Calculated properties

ordered InSe₀.₇₅S₀.₂₅ in P3m1, #156, neutral Se(S) center, supercell of 32 atoms by PBE0@PBE => calculated widest gap near the Fermi level 1.754 eV, calculated gap between filled and empty levels 1.754 eV